Computed values

compound	space group	functional	result	observed
ordered Ge0.4375Sn0.5625	P3m1, No. 156	PET-OMat-S (machine-learned potential)	elastic constant C44 21.16 GPa; Poisson's ratio (Hill average) 0.244; Vickers hardness (empirical estimate) 3.886 GPa; longitudinal speed of sound in a polycrystal 3.789 km/s; transverse speed of sound in a polycrystal 2.204 km/s; elastic Debye temperature 232.0 K	-
VNb2Mo5	I4/mmm, No. 139	PET-OMAD-S (machine-learned potential)	elastic constant C44 54.25 GPa; Poisson's ratio (Hill average) 0.353; longitudinal speed of sound in a polycrystal 5.745 km/s; transverse speed of sound in a polycrystal 2.734 km/s; elastic Debye temperature 367.1 K	-
ordered Cd0.5Hg0.5Se0.25Te0.75	R3m, No. 160	DFT (PBEsol)	elastic constant C44 12.11 GPa; Poisson's ratio (Hill average) 0.356; longitudinal speed of sound in a polycrystal 2.996 km/s; transverse speed of sound in a polycrystal 1.417 km/s; elastic Debye temperature 148.2 K	-
CsNa2I3	P-3m1, No. 164	PET-OMAD-S (machine-learned potential)	elastic constant C44 9.53 GPa; Poisson's ratio (Hill average) 0.297; longitudinal speed of sound in a polycrystal 2.320 km/s; transverse speed of sound in a polycrystal 1.247 km/s; elastic Debye temperature 121.9 K	-
ScPt2Ga4	R-3m, No. 166	SevenNet-0 (machine-learned potential)	elastic constant C44 12.09 GPa; Poisson's ratio (Hill average) 0.433; longitudinal speed of sound in a polycrystal 3.712 km/s; transverse speed of sound in a polycrystal 1.275 km/s; elastic Debye temperature 168.0 K	-
Au3Pd2	I4/mmm, No. 139	PET-OMAD-S (machine-learned potential)	elastic constant C44 65.77 GPa; Poisson's ratio (Hill average) 0.402; longitudinal speed of sound in a polycrystal 3.656 km/s; transverse speed of sound in a polycrystal 1.482 km/s; elastic Debye temperature 198.6 K	-
Zr3ScV4Ge4	I4mm, No. 107	PET-MAD-S 1.6 (machine-learned potential)	elastic constant C44 80.04 GPa; Poisson's ratio (Hill average) 0.360; longitudinal speed of sound in a polycrystal 5.242 km/s; transverse speed of sound in a polycrystal 2.450 km/s; elastic Debye temperature 319.6 K	-
ordered Mg0.5Cd0.5GeP2	I-4, No. 82	PET-OMAD-S (machine-learned potential)	elastic constant C44 41.17 GPa; Poisson's ratio (Hill average) 0.305; longitudinal speed of sound in a polycrystal 5.399 km/s; transverse speed of sound in a polycrystal 2.862 km/s; elastic Debye temperature 339.8 K	-
TiRh2Ge2	I4/mmm, No. 139	PET-OMat-S (machine-learned potential)	elastic constant C44 8.70 GPa; Poisson's ratio (Hill average) 0.414; longitudinal speed of sound in a polycrystal 4.750 km/s; transverse speed of sound in a polycrystal 1.816 km/s; elastic Debye temperature 242.0 K	-
CaBi2TiO6	R3, No. 146	MACE-MPA-0 (machine-learned potential)	elastic constant C44 28.58 GPa; Poisson's ratio (Hill average) 0.319; longitudinal speed of sound in a polycrystal 4.208 km/s; transverse speed of sound in a polycrystal 2.170 km/s; elastic Debye temperature 295.6 K	-
ferroelectric lithium tantalate	R3c, No. 161	PET-OMAD-S (machine-learned potential)	elastic constant C44 96.69 GPa; highest zone-centre vibration of the computed cell 891.5 cm⁻¹; Poisson's ratio (Hill average) 0.217; longitudinal speed of sound in a polycrystal 5.752 km/s; transverse speed of sound in a polycrystal 3.459 km/s; elastic Debye temperature 520.3 K	C44 = 96.8 GPa (single crystal, 298 K), Poisson's ratio = 0.207 (trigonal, 298 K, Hill average of single-crystal elastic constants), longitudinal speed of sound = 6.2 km/s (single crystal), transverse speed of sound = 3.514 km/s (trigonal, 298 K, Hill average of measured adiabatic single-crystal elastic constants), Debye temperature = 504 K (from elastic constants, tantalum-rich crystal)
Ti6Ga2C	P-62m, No. 189	MACE-MPA-0 (machine-learned potential)	elastic constant C44 73.32 GPa; Poisson's ratio (Hill average) 0.289; longitudinal speed of sound in a polycrystal 6.067 km/s; transverse speed of sound in a polycrystal 3.303 km/s; elastic Debye temperature 448.6 K	-
Li3PSe4 (lithium tetraselenophosphate)	P-43m, No. 215	DFT (PBEsol)	elastic constant C44 2.65 GPa; Poisson's ratio (Hill average) 0.292; longitudinal speed of sound in a polycrystal 2.452 km/s; transverse speed of sound in a polycrystal 1.328 km/s; elastic Debye temperature 141.6 K	-
TiAu2Al	P63/mmc	PET-OMat-S (machine-learned potential)	elastic constant C44 41.57 GPa; Poisson's ratio (Hill average) 0.348; longitudinal speed of sound in a polycrystal 4.184 km/s; transverse speed of sound in a polycrystal 2.019 km/s; elastic Debye temperature 259.8 K	-
ordered Mg0.4Zn0.6S0.4Te0.6	R3m, No. 160	PET-MAD-S 1.6 (machine-learned potential)	elastic constant C44 17.84 GPa; Poisson's ratio (Hill average) 0.308; longitudinal speed of sound in a polycrystal 4.215 km/s; transverse speed of sound in a polycrystal 2.221 km/s; elastic Debye temperature 248.5 K	-
SrAg2PbCl6	R-3, No. 148	PET-OMat-S (machine-learned potential)	elastic constant C44 6.28 GPa; Poisson's ratio (Hill average) 0.400; longitudinal speed of sound in a polycrystal 2.850 km/s; transverse speed of sound in a polycrystal 1.163 km/s; elastic Debye temperature 125.8 K	-
ScCdGa	P-6m2, No. 187	PET-OMat-S (machine-learned potential)	elastic constant C44 44.65 GPa; Poisson's ratio (Hill average) 0.269; longitudinal speed of sound in a polycrystal 4.429 km/s; transverse speed of sound in a polycrystal 2.489 km/s; elastic Debye temperature 303.5 K	-
Ba2SrCaAg	P4/mmm	PET-OMat-S (machine-learned potential)	elastic constant C44 7.69 GPa; Poisson's ratio (Hill average) 0.278; longitudinal speed of sound in a polycrystal 2.685 km/s; transverse speed of sound in a polycrystal 1.489 km/s; elastic Debye temperature 132.5 K	-
ScGa4N5	I-4m2	MACE-MPA-0 (machine-learned potential)	elastic constant C44 84.78 GPa; Poisson's ratio (Hill average) 0.289; longitudinal speed of sound in a polycrystal 6.752 km/s; transverse speed of sound in a polycrystal 3.680 km/s; elastic Debye temperature 530.9 K	-
TiAlC	P4/nmm, No. 129	PET-MAD-S 1.6 (machine-learned potential)	elastic constant C44 107.6 GPa; Poisson's ratio (Hill average) 0.222	-
Pt5AlSn	P4/mmm, No. 123	PET-OMat-S (machine-learned potential)	elastic constant C44 78.41 GPa; Poisson's ratio (Hill average) 0.332; longitudinal speed of sound in a polycrystal 4.053 km/s; transverse speed of sound in a polycrystal 2.031 km/s; elastic Debye temperature 263.1 K	-
Mg2AgGaSe4	I-42m, No. 121	SevenNet-0+D3(BJ) (machine-learned potential)	elastic constant C44 20.28 GPa; Poisson's ratio (Hill average) 0.374; longitudinal speed of sound in a polycrystal 3.943 km/s; transverse speed of sound in a polycrystal 1.767 km/s; elastic Debye temperature 202.1 K	-
Sc4Ir2Au	R-3m, No. 166	MACE-MPA-0 (machine-learned potential)	elastic constant C44 46.89 GPa; Poisson's ratio (Hill average) 0.355; longitudinal speed of sound in a polycrystal 4.122 km/s; transverse speed of sound in a polycrystal 1.952 km/s; elastic Debye temperature 243.0 K	-
TiRhP	F-43m, No. 216	vdW-DF	elastic constant C44 67.82 GPa; Poisson's ratio (Hill average) 0.343; longitudinal speed of sound in a polycrystal 5.904 km/s; transverse speed of sound in a polycrystal 2.889 km/s; elastic Debye temperature 378.7 K	-